- InO8ScW2 in P-3m1: PBEsol bulk modulus 39 GPa
- In3PTe4Zn in P1: PBEsol volume per atom 30.9 A^3/atom
- Al3CuP2Se2 in P-4m2, -1% isotropic strain within the (001) plane: PBEsol volume per atom 20.7 A^3/atom
- NbPt3 in P4/mmm: r²SCAN heat of formation -0.48 eV/atom
- HfTaSi2CGe3 in Cm: r²SCAN heat of formation 0.10 eV/atom
- Cd2TiO4 in C2/m: r2SCAN+rVV10 heat of formation -2.13 eV/atom
- InSnSb in P3m1, -0.75% uniaxial strain along [0001]: rev-vdW-DF2 N(E) within ~0.2 eV of E_F 0.405 states/eV per atom, E_strained − E_unstrained 0.083 meV per atom, tension-positive uniaxial stress -0.199 GPa
- RbSrBiBr6 in P312: HSE06 CBM effective mass 1.06 m₀
- BeHg3Se2Te2 in R3m: HSE12 (remark: doubtful) calculated band gap 0.31 eV
- Li2BaSe2 in P-3m1: PBEsol lowest q = 0 optical phonon frequency ν_opt (minus sign if imaginary) 95.38 cm-1, ⟨ε_∞⟩ 5.098, long-wavelength refractive index n_∞ averaged over polarisation directions 2.258, birefringence n_∥ − n_⊥ relative to the optic axis -0.005
- Au2MgTa in Pmmm, same cell size and shape as MgTaIr2: HSE06 calculated band gap 0.00 eV
- CoMo4Nb in Cmmm, same cell size and shape as NbWMo4: PBEsol net spin moment 0.32 μ_B/atom
- CaYPd4Zn2 in P-6m2: HSE06 (remark: doubtful: it includes the strain energy of another functional's geometry) heat of formation -0.84 eV/atom
- AlAs2GaIn2Sb2 in Pm: r²SCAN heat of formation -0.32 eV/atom
- FrInO2 in I-42d, -2% [100] uniaxial strain: r²SCAN cell parameter along the c axis 8.736 Å, volumetric mass density 7.024 g/cm³, average nearest-neighbour interatomic distance 2.315 Å, shortest bond length from O to its first coordination sphere 2.055 Å, d_max from O to its first coordination shell 2.061 Å, average transverse strain 0.932 %
- Mg2BiSbO6 in R-3: r²SCAN CBM effective mass 0.39 m₀
- MnP-type PdSi in Pnma, -1.2% uniaxial strain along [001]: HSE06 calculated band gap 0.00 eV; vs lab value: unstrained PdSi (B31, Pnma): band gap 0 eV (a metal, no gap)
- AsHRb in P-1: r²SCAN volume per atom 26.2 A^3/atom
- Sn3As2P in C2/m: r2SCAN+SOC orientationally averaged effective hole mass (harmonic average) 0.185 m₀
- S2Zr in R-3m, under 1.5 GPa pressure: r2SCAN+D3(BJ) volume per atom 22.3 A^3/atom
- CoMg2Sn in P6_3/mmc, +2% axial strain along [11-20] at fixed cross-section: r²SCAN lowest q = 0 optical phonon frequency ν_opt (minus sign if imaginary) 79.62 cm-1
- MgCdZnSe3 in P1: WC (remark: doubtful: it includes the strain energy of another functional's geometry) alloy formation enthalpy from the Cc parent compounds Mg2ZnSe3 and Cd2ZnSe3 0.253 meV per atom
- MoP2 in C2/m: MS0 heat of formation -0.41 eV/atom
- Cu2ZnSnS4 in P-42c: PBEsol (remark: doubtful: the gap is so narrow that the bands may be crossed or inverted) calculated direct band gap 0.091 eV